DFT results

formula; symmetry; method; result
MnHf8Te6; Pmmn; DFT-r2SCAN; formation energy -0.7 eV/atom
NaScGe2O6 pyroxene; -; DFT-r2SCAN; lattice thermal conductivity in its best direction at 300 K by the Boltzmann equation in r2SCAN 3.99 W/(m K)